polar o-phase (Pca21) HfO₂ (010) film with 6 layers of metal ions and vacuum on both sides, polar axis c, with 2 × (O added as a peroxide) on each face per 26 Å² cell by LDA on r2SCAN+rVV10 geometries (remark: not checked against measurements; the bare film is only metastable) -> reaction energy per O added to the bare film as a peroxide from O₂ (negative if favourable) -0.233 eV
polar o-phase (Pca21) ZrO₂ (101) film with 4 layers of metal ions and vacuum on both sides, polar axis c, with 3 H2O taken up on each face and 1 × (H⁺ taken off on the positive face and H⁺ added on the negative face) per 37 Å² cell by r2SCAN on r2SCAN+rVV10 geometries (remark: not checked against measurements; the bare film is only metastable) -> H₂O adsorption energy per cell relative to the bare film (negative = favorable) -8.769 eV